Relaxed structures from a DFT study of an N vacancy near the interface of Si4O5N2 on Si(001)

They can include metastable forms and reference structures, such as a clean host or a free molecule. Learned potentials proposed many of the starting structures, and made any amorphous part.

A periodic cell (H6N21O54Si154, net moment 1 μB), relaxed in HSE06:
235
Lattice="11.5491 0 0 0 11.5491 0 -0.5436 -0.5228 28.8671" pbc="T T T"
O 10.848 7.375 0.158
O 0.223 11.311 0.36
Si 2.215 3.527 0.629
Si 9.279 3.876 0.569
O 5.074 6.135 0.568
Si 10.148 11.438 0.589
Si 5.237 3.305 0.796
Si 4.476 7.634 0.751
Si 6.094 11.305 0.821
Si 9.367 7.581 0.909
Si 1.73 11.213 1.011
Si 2.196 7.53 1.135
O 5.594 8.112 1.844
Si 9.549 1.847 1.86
Si 5.432 5.296 1.979
Si 9.498 9.609 2.048
Si 1.902 1.722 2.128
Si 1.748 5.451 2.06
Si 5.603 1.553 2.217
Si 9.281 5.617 2.153
Si 1.774 9.405 2.429
Si 5.653 9.658 2.402
Si 7.641 1.814 3.371
Si 11.416 1.842 3.371
Si 7.346 5.64 3.418
Si 11.321 5.569 3.393
Si 3.629 5.551 3.496
Si 3.714 1.7 3.604
Si 11.31 9.462 3.567
Si 7.659 9.627 3.564
Si 3.693 9.579 3.72
Si 11.366 -0.081 4.799
Si 7.521 3.719 4.792
Si 11.375 3.703 4.823
Si 11.343 7.484 4.823
Si 7.509 7.581 4.793
Si 7.606 -0.017 4.881
Si 3.705 3.673 4.896
Si 3.7 7.516 4.859
Si 3.662 11.447 5.053
Si 5.665 -0.107 6.247
Si 9.501 -0.081 6.236
Si 1.745 3.703 6.212
Si 5.638 3.683 6.226
Si 9.446 3.717 6.188
Si 1.738 7.538 6.179
Si 9.427 7.515 6.188
Si 5.621 7.557 6.212
Si 1.68 -0.105 6.252
Si 1.714 9.481 7.531
Si 9.457 9.486 7.527
Si 1.727 1.8 7.6
Si 5.627 1.784 7.611
Si 9.465 1.815 7.602
Si 1.756 5.635 7.576
Si 5.636 5.628 7.572
Si 9.453 5.625 7.584
Si 5.617 9.491 7.567
Si 3.675 1.771 8.925
Si 3.695 5.641 8.932
Si 3.647 9.507 8.877
Si 7.544 9.496 8.918
Si 11.371 9.494 8.913
Si -0.167 1.795 8.97
Si 7.539 1.77 8.959
Si -0.166 5.64 8.951
Si 7.538 5.63 8.955
Si -0.163 -0.15 10.318
Si 3.659 -0.154 10.286
Si 7.529 -0.153 10.328
Si -0.155 3.705 10.312
Si 3.685 3.686 10.273
Si 7.525 3.69 10.29
Si -0.157 7.6 10.285
Si 3.662 7.609 10.261
Si 7.539 7.587 10.284
Si 5.6 3.692 11.637
Si 9.447 3.654 11.621
Si 9.472 7.616 11.63
Si 5.588 7.67 11.61
Si 1.77 -0.161 11.696
Si 5.567 -0.152 11.665
Si 9.464 -0.146 11.685
Si 1.782 3.668 11.655
Si 1.757 7.574 11.668
Si 9.492 5.624 12.842
Si 5.539 5.705 12.847
Si 5.567 1.765 13.022
Si 1.765 5.601 12.972
Si 1.754 1.764 13.069
Si 9.451 1.77 13.057
Si 1.81 9.474 13.09
Si 5.619 9.531 13.114
Si 9.455 9.503 13.077
Si 7.521 5.785 14.032
Si -0.205 5.45 14.252
Si 3.703 5.683 14.314
Si -0.178 1.719 14.443
Si 7.487 1.732 14.38
Si 3.679 1.818 14.443
Si -0.148 9.43 14.405
Si 3.719 9.464 14.533
Si 7.562 9.633 14.515
Si 7.336 3.871 15.277
Si -0.118 7.372 15.533
Si 7.537 7.55 15.582
Si 3.617 3.816 15.746
Si -0.185 -0.223 15.811
Si 3.732 -0.095 15.819
Si -0.258 3.625 15.832
Si 3.745 7.476 15.878
Si 7.623 -0.005 16.057
Si 9.072 3.868 16.742
Si 5.631 4.45 16.791
Si 9.49 7.081 16.771
Si 5.795 6.799 16.947
Si 1.694 6.882 16.93
Si 1.744 0.19 17.027
H 1.73 1.689 17.025
Si 1.709 4.377 17.064
Si 5.575 -0.033 17.309
N 9.303 5.43 17.414
Si 9.68 -0.029 17.48
O 8.298 2.76 17.755
O 1.386 7.839 18.237
O 5.36 10.123 18.207
O 6.045 3.951 18.334
N 5.643 1.353 18.417
N 9.766 7.638 18.406
O 9.472 10.236 18.45
O 10.237 1.127 18.539
O 1.978 3.711 18.547
O 6.311 6.967 18.5
Si 6.902 2.597 18.591
Si 9.711 6.015 18.948
Si 1.843 -0.047 19.365
Si 9.386 8.942 19.414
O 11.14 5.461 19.47
Si 4.428 9.951 19.549
N 3.558 -0.095 19.604
O 3.42 8.678 19.563
Si 1.816 8.378 19.692
Si 4.537 1.328 19.781
Si 7.155 7.058 19.884
Si 10.867 1.322 20.041
N 1.043 1.493 19.952
Si 1.924 3.044 20.028
N 7.803 8.666 20.012
O 7.416 2.301 20.085
N 8.504 5.924 20.128
N 1.195 9.994 20.065
N 3.482 2.524 20.569
O 1.371 7.109 20.687
O 10.379 9.024 20.745
O 7.559 -0.309 20.821
Si 0.455 5.713 20.823
O 5.412 9.712 20.805
O 10.6 -0.018 20.887
O 10.157 2.477 20.936
H 6.155 6.827 20.927
O 1.337 4.307 20.968
Si 7.013 9.738 21.07
Si 7.046 1.182 21.218
Si -0.106 10.194 21.177
N 5.369 1.163 21.321
Si 9.037 5.644 21.735
N 10.772 5.885 22.046
H 2.913 0.511 22.08
Si 3.888 1.603 22.065
O 8.661 4.154 22.232
Si 9.246 2.656 22.29
O 7.965 1.665 22.45
O 8.111 6.686 22.55
O 7.298 9.254 22.599
O 0.498 10.396 22.678
O 5.636 7.378 23.316
Si 7.218 7.796 23.302
O 3.984 2.022 23.638
O 10.104 2.388 23.621
H 1.488 5.069 23.715
Si 10.964 6.186 23.74
O 10.741 7.766 24.087
Si 0.958 10.903 24.174
O 2.439 0.004 24.341
O 3.253 8.068 24.317
H 7.105 4.326 24.4
N 0.874 5.539 24.365
O 9.671 5.519 24.476
Si 4.721 7.461 24.648
O -0.033 0.51 24.705
Si 3.56 1.04 24.904
N 7.821 7.719 24.895
Si 10.386 1.616 25.009
N 0.884 9.468 25.106
N 7.139 4.932 25.206
O 4.617 5.989 25.335
Si 8.396 6.091 25.301
O 4.833 0.18 25.429
Si 10.907 8.754 25.365
Si 2.251 8.531 25.525
O 9.755 9.871 25.541
O 9.107 0.838 25.647
O 5.416 8.489 25.7
Si 1.37 5.617 26.019
O 3.044 1.987 26.108
O 10.857 2.75 26.054
Si 6.989 8.657 26.122
Si 5.748 5.149 26.176
N 7.174 10.4 26.16
O 1.904 7.133 26.29
Si 8.803 10.94 26.317
O 2.483 4.512 26.43
O 3.062 9.554 26.457
Si 5.834 -0.151 26.672
O 10.958 7.909 26.733
N 5.11 3.674 26.785
N 8.845 6.269 26.933
Si 3.414 3.31 27.007
N -0.011 5.282 27.012
O 6.454 1.259 27.209
Si -0.409 3.637 27.367
O 6.249 6.076 27.424
Si 10.439 6.542 27.435
Si 7.53 7.047 27.773
Si 6.098 2.709 27.87
Si 3.58 9.704 27.948
O 9.075 10.968 27.919
N 4.969 10.714 28.027
O 0.75 2.852 28.162
O 7.486 3.354 28.384
O 9.948 3.686 28.428
O 4.016 8.216 28.432
H 1.19 7.263 28.626
N 3.215 2.982 28.719
O 2.378 10.399 28.795

A periodic cell (H12N43O108Si308, net moment 1 μB), relaxed in HSE06:
471
Lattice="11.5491 11.5491 0 -11.5491 11.5491 0 -0.5436 -0.5228 28.8671" pbc="T T T"
O -0.653 7.316 0.166
O -0.685 18.884 0.151
O -8.256 11.32 0.35
O 0.234 11.296 0.332
O -11.17 11.362 0.355
Si -1.391 11.421 0.541
Si 2.186 3.549 0.648
Si -2.25 3.844 0.585
O 5.069 6.132 0.572
Si -6.613 11.262 0.629
Si 10.288 11.431 0.567
Si 2.22 15.083 0.64
Si -2.271 15.407 0.559
O 5.153 17.574 0.612
Si -6.979 7.53 0.674
Si 4.475 7.632 0.758
Si 6.111 11.278 0.825
Si 5.228 14.802 0.806
Si -6.364 14.882 0.819
Si -2.162 19.119 0.903
Si -2.097 7.453 1.004
Si 1.734 11.217 1.003
Si 2.27 19.112 1.038
Si 2.195 7.542 1.138
Si -9.71 11.344 1.151
O -5.997 8.082 1.847
Si -2.012 13.365 1.84
O 5.591 8.094 1.859
Si 9.574 13.363 1.85
Si -2.051 9.571 1.998
Si 9.552 9.608 2.022
Si 5.459 16.761 2.04
Si -6.115 16.859 1.995
Si 1.786 17.046 2.029
Si 1.749 5.469 2.073
Si -6.065 13.043 2.122
Si 1.894 13.272 2.129
Si -2.236 17.154 2.143
Si -2.208 5.524 2.238
Si 5.602 13.058 2.228
Si -9.702 13.376 2.245
Si -6.029 9.669 2.302
Si 1.77 9.416 2.429
Si 5.662 9.644 2.405
Si 1.817 20.955 2.394
Si -3.979 13.284 3.278
Si -0.178 1.867 3.433
Si -4.181 5.609 3.443
Si -3.964 9.647 3.426
Si 7.648 13.344 3.359
Si -0.148 13.379 3.361
Si -0.196 17.127 3.374
Si -4.184 17.175 3.399
Si -0.189 5.542 3.454
Si 3.633 5.559 3.506
Si 7.689 9.624 3.535
Si 3.637 17.091 3.509
Si -0.198 20.996 3.541
Si -0.255 9.461 3.55
Si 3.707 13.234 3.606
Si -7.841 13.279 3.635
Si 3.693 9.578 3.719
Si -7.866 9.558 3.753
Si -4.067 7.609 4.731
Si -4.06 15.218 4.725
Si -0.21 7.492 4.827
Si 7.522 7.574 4.772
Si 11.371 11.45 4.797
Si -3.976 11.494 4.83
Si -0.193 11.459 4.79
Si -0.172 15.249 4.798
Si 7.527 15.24 4.807
Si -0.193 19.031 4.816
Si -0.178 3.7 4.892
Si 3.695 7.52 4.863
Si 7.611 11.516 4.872
Si -7.84 15.239 4.921
Si 3.694 15.207 4.898
Si 3.698 19.049 4.878
Si -7.905 11.45 5.054
Si 3.656 11.439 5.057
Si -2.125 15.242 6.134
Si -2.118 3.716 6.22
Si 1.755 3.691 6.243
Si -2.151 7.53 6.154
Si 1.734 7.54 6.183
Si -5.921 7.551 6.202
Si 5.63 7.555 6.197
Si -5.896 11.43 6.231
Si 1.67 11.433 6.246
Si 5.666 11.432 6.239
Si -2.078 11.453 6.197
Si 9.502 11.452 6.23
Si -5.9 15.229 6.22
Si 1.735 15.236 6.208
Si 5.632 15.217 6.224
Si -2.117 19.058 6.172
Si 1.736 19.074 6.187
Si -9.875 11.439 6.261
Si -2.106 9.485 7.511
Si 1.709 9.478 7.534
Si 9.455 9.474 7.524
Si -2.109 17.152 7.549
Si 1.712 21.021 7.532
Si 1.728 1.786 7.618
Si -2.119 5.644 7.576
Si 1.751 5.636 7.581
Si -5.936 9.484 7.559
Si 5.619 9.483 7.559
Si -5.923 13.322 7.597
Si 1.718 13.336 7.595
Si 5.622 13.32 7.608
Si 9.464 13.347 7.606
Si -2.099 13.351 7.568
Si -5.904 17.177 7.562
Si 1.748 17.169 7.574
Si 5.638 17.17 7.563
Si -0.181 5.645 8.941
Si 3.699 5.636 8.924
Si -7.903 9.498 8.873
Si -4.011 9.493 8.91
Si -0.191 9.491 8.901
Si 3.648 9.5 8.87
Si 7.543 9.488 8.913
Si -7.867 13.307 8.925
Si -4.013 13.313 8.943
Si -0.185 13.331 8.95
Si 3.669 13.308 8.918
Si -4.007 17.175 8.944
Si -0.182 17.171 8.932
Si 3.693 17.181 8.922
Si -0.182 21.034 8.909
Si -0.172 1.787 8.976
Si -4.021 5.629 8.956
Si 7.535 13.308 8.956
Si -0.167 -0.16 10.317
Si -4.026 3.683 10.282
Si -0.165 3.706 10.303
Si -7.892 7.599 10.254
Si -4.02 7.585 10.28
Si -0.167 7.599 10.278
Si 3.662 7.602 10.255
Si 7.538 7.578 10.277
Si -7.889 11.384 10.284
Si -4.024 11.392 10.319
Si -0.175 11.393 10.306
Si 3.656 11.386 10.281
Si 7.525 11.387 10.325
Si -7.864 15.229 10.265
Si -4.027 15.233 10.276
Si -0.166 15.24 10.296
Si 3.683 15.227 10.263
Si -0.167 19.134 10.271
Si -2.107 3.649 11.616
Si 1.777 3.664 11.642
Si -2.086 7.612 11.624
Si -5.968 7.666 11.606
Si 5.587 7.662 11.603
Si -5.949 15.236 11.627
Si -2.107 15.195 11.611
Si 1.775 15.208 11.639
Si 5.598 15.235 11.628
Si -2.081 19.158 11.624
Si 1.752 7.568 11.655
Si -9.781 11.381 11.69
Si -5.982 11.392 11.661
Si -2.092 11.397 11.678
Si 1.762 11.381 11.683
Si 5.563 11.391 11.659
Si 9.46 11.396 11.681
Si 1.749 19.111 11.655
Si -2.063 5.62 12.835
Si -6.011 5.699 12.838
Si 5.54 5.698 12.839
Si -2.06 17.165 12.833
Si 1.761 5.596 12.961
Si -5.984 13.311 13.014
Si -2.103 13.314 13.049
Si 5.566 13.31 13.014
Si 1.76 17.14 12.96
Si -2.101 1.765 13.051
Si 1.75 1.759 13.059
Si -9.744 9.464 13.08
Si -5.933 9.527 13.11
Si -2.101 9.497 13.071
Si 1.804 9.466 13.078
Si 5.617 9.525 13.106
Si 9.452 9.496 13.071
Si 1.749 13.305 13.056
Si -4.032 5.78 14.025
Si -4.029 17.326 14.024
Si -0.209 5.445 14.242
Si -0.208 16.992 14.242
Si 3.7 5.676 14.302
Si 3.699 17.226 14.302
Si -0.181 1.713 14.436
Si -0.153 9.42 14.393
Si -4.066 13.278 14.373
Si -0.182 13.261 14.433
Si 7.484 13.278 14.373
Si -7.874 13.364 14.434
Si 3.675 13.363 14.43
Si -0.15 20.974 14.397
Si -7.835 9.46 14.526
Si 3.714 9.459 14.52
Si -3.993 9.627 14.511
Si 7.558 9.628 14.507
Si -4.219 3.867 15.27
Si -4.219 15.415 15.272
Si -0.123 7.364 15.526
Si -0.118 18.915 15.523
Si -4.016 7.543 15.577
Si -4.014 19.093 15.571
Si 3.607 3.812 15.738
Si 3.608 15.361 15.735
Si -0.266 3.62 15.823
Si -11.736 11.32 15.807
Si -0.189 11.316 15.798
Si 3.731 11.45 15.806
Si -7.82 11.452 15.814
Si -0.265 15.167 15.823
Si -7.806 7.47 15.868
Si 3.743 7.471 15.864
Si 7.62 11.539 16.049
Si -3.934 11.541 16.05
Si -2.484 3.863 16.736
Si -2.482 15.412 16.736
Si -2.065 7.074 16.768
Si -5.928 15.995 16.782
Si 5.621 15.994 16.781
Si -2.06 18.63 16.761
Si -5.76 6.794 16.941
Si 5.791 6.796 16.933
Si 1.694 6.875 16.916
Si 1.693 18.429 16.921
Si -9.806 11.739 17.022
Si 1.743 11.738 17.009
H -9.825 13.238 17.015
H 1.723 13.237 17.002
Si 1.7 4.372 17.055
Si 1.701 15.923 17.053
Si -5.978 11.516 17.308
Si 5.572 11.511 17.299
N -2.259 5.424 17.415
N -2.247 16.978 17.402
Si -1.874 11.511 17.464
Si 9.676 11.517 17.474
O -3.257 2.752 17.746
O -3.255 14.308 17.755
O 1.386 7.83 18.223
O -6.193 10.123 18.207
O 5.356 10.117 18.197
O 1.388 19.388 18.227
O -5.511 15.5 18.326
O 6.039 15.495 18.324
N -1.796 7.633 18.403
O -2.087 10.231 18.439
O 9.47 10.234 18.445
N -5.91 12.901 18.42
N 5.639 12.896 18.409
N -1.783 19.186 18.397
O -1.316 1.121 18.536
O 1.971 3.712 18.542
O -5.249 6.967 18.497
O 6.306 6.972 18.485
O -1.309 12.662 18.522
O 1.982 15.258 18.537
Si -4.652 14.148 18.59
Si 6.896 14.142 18.582
Si -1.856 6.012 18.949
Si -1.84 17.562 18.936
Si 1.842 11.499 19.345
Si -2.171 8.941 19.407
Si -9.709 11.502 19.361
Si -2.162 20.488 19.409
O -0.427 5.456 19.469
Si 4.426 9.945 19.54
Si -7.126 9.951 19.549
O -0.411 17.007 19.456
O -8.132 8.677 19.561
O 3.417 8.672 19.555
N 3.556 11.449 19.595
N -7.994 11.455 19.607
Si 1.813 8.374 19.677
Si 1.813 19.925 19.684
Si -7.016 12.879 19.785
Si 4.534 12.872 19.773
N 1.038 1.493 19.948
Si -4.408 7.065 19.882
N 1.045 13.038 19.934
Si -4.399 18.608 19.87
Si -0.687 1.319 20.039
Si 1.915 3.046 20.023
N -3.754 8.67 20.01
N 7.803 8.665 20.006
N 1.19 9.99 20.037
Si -0.68 12.866 20.023
Si 1.923 14.589 20.016
N -3.061 5.931 20.135
N -10.357 9.992 20.058
O 7.408 13.85 20.079
O -4.143 13.856 20.088
N -3.052 17.473 20.111
N -8.076 14.074 20.566
N 3.482 14.07 20.561
O 1.359 7.109 20.675
O -1.175 9.027 20.735
O 1.363 18.654 20.676
O -1.17 20.573 20.742
Si 0.442 5.715 20.818
O -6.143 9.713 20.807
O 5.412 9.709 20.795
O -3.999 11.245 20.822
O 7.559 11.239 20.815
Si 0.451 17.256 20.813
O -1.4 2.476 20.931
H -5.41 6.842 20.928
H 6.148 6.826 20.912
O -0.938 11.535 20.888
O 10.603 11.531 20.892
O -1.398 14.031 20.898
O 1.323 4.309 20.963
O 1.33 15.848 20.957
Si -4.541 9.742 21.07
Si 7.012 9.736 21.064
Si -0.1 10.189 21.161
Si -4.507 12.737 21.224
Si 7.042 12.729 21.212
Si -0.103 21.74 21.177
N -6.186 12.723 21.331
N 5.365 12.703 21.313
Si -2.527 5.651 21.742
Si -2.523 17.192 21.716
N -0.791 5.898 22.041
N -0.79 17.418 22.028
H -8.639 12.057 22.082
H 2.899 12.068 22.07
Si 3.887 13.149 22.058
Si -7.676 13.16 22.066
O -2.893 4.157 22.233
O -2.905 15.701 22.204
Si -2.309 2.657 22.286
Si -2.296 14.213 22.259
O -3.565 13.212 22.445
O 7.959 13.216 22.444
O -3.443 18.239 22.533
O -3.465 6.682 22.569
O -4.25 9.255 22.599
O 7.298 9.255 22.594
O -11.039 10.39 22.677
O 0.529 10.368 22.654
O 5.64 7.379 23.317
Si -4.34 7.807 23.318
Si 7.221 7.797 23.298
O -5.926 7.423 23.37
O -1.448 2.391 23.616
O -7.61 13.598 23.635
O 3.997 13.554 23.636
O -1.394 13.975 23.57
H 1.448 5.041 23.706
Si -0.592 6.21 23.731
H 1.284 16.292 23.731
Si -0.594 17.689 23.724
O -0.808 7.792 24.073
Si 0.994 10.887 24.144
O -0.762 19.266 24.098
Si -10.584 10.898 24.177
H -4.452 4.374 24.348
N 0.867 5.558 24.35
O -8.335 8.069 24.342
O 3.263 8.082 24.32
O 2.486 11.51 24.328
N 0.85 16.987 24.321
O -9.094 11.532 24.369
H -4.477 15.876 24.4
O -1.892 5.558 24.467
O -1.907 17.048 24.451
O 0.022 12.078 24.627
O -0.018 0.52 24.687
Si -6.854 7.498 24.695
Si 4.729 7.474 24.652
N -3.74 7.752 24.921
Si -8 12.612 24.91
Si 3.592 12.559 24.899
Si -1.083 13.202 24.949
N -3.719 19.262 24.89
Si -1.153 1.618 25
N 0.896 9.473 25.105
N 0.864 21.022 25.116
N -4.424 4.953 25.173
N -4.431 16.479 25.208
O 4.611 6.008 25.347
Si -3.164 6.103 25.316
Si -3.164 17.626 25.296
O -6.936 6.012 25.375
Si -0.635 8.769 25.36
O 4.876 11.718 25.427
O -6.69 11.81 25.421
Si -0.652 20.286 25.359
Si -9.369 8.485 25.543
Si 2.259 8.536 25.527
O -1.757 9.916 25.519
O 9.747 9.859 25.486
O 9.125 12.382 25.644
O -2.359 12.462 25.617
O 5.435 8.504 25.697
N -6.198 8.608 25.833
O -0.68 2.752 26.044
Si 1.37 5.621 26.003
Si -4.519 8.832 26.034
N -4.315 10.553 26.007
O -0.563 14.312 25.99
Si 1.337 17.082 25.975
Si 7.008 8.653 26.126
O -8.529 13.547 26.118
O 3.068 13.491 26.112
Si -5.801 5.137 26.169
N 7.208 10.396 26.195
Si -5.815 16.707 26.186
O 1.809 18.606 26.217
O 1.894 7.139 26.284
Si 8.841 10.93 26.313
Si -2.692 11.02 26.27
O 2.482 4.518 26.405
O 2.468 16.002 26.408
O 3.071 9.551 26.466
Si -5.663 11.46 26.643
O -0.62 7.904 26.72
O -8.614 9.362 26.657
Si 5.863 11.396 26.684
O -0.626 19.461 26.74
N -6.461 15.239 26.802
N 5.115 15.21 26.787
N -2.676 6.185 26.939
N -2.707 17.795 26.927
N 0.008 5.272 27.007
Si 3.42 14.824 27.004
Si -8.157 14.87 27.013
N -0.025 16.801 27.007
Si -7.122 9.091 27.183
O 6.48 12.807 27.224
O -5.121 12.842 27.288
Si -0.412 3.633 27.363
O -5.246 6.022 27.424
Si -1.09 6.524 27.433
Si -0.404 15.156 27.352
O -5.303 17.631 27.431
Si -1.109 18.071 27.425
O -4.116 8.387 27.549
Si -4.009 18.587 27.772
Si -3.925 6.807 27.942
N -6.478 10.532 27.883
O 9.203 10.942 27.898
O -2.458 11.043 27.877
Si -5.489 14.301 27.917
Si 6.1 14.252 27.889
Si 3.594 9.703 27.955
N 4.986 10.709 28.03
O 0.723 2.84 28.185
O -7.198 7.89 28.242
O 0.734 14.394 28.193
O -1.657 15.134 28.336
O -4.077 3.361 28.437
O -1.62 3.683 28.409
O 4.027 8.213 28.44
O -4.117 14.958 28.447
H 1.205 7.267 28.622
H 1.203 18.827 28.551
N 3.215 14.508 28.719
N -8.37 14.56 28.726
O 2.396 10.402 28.803
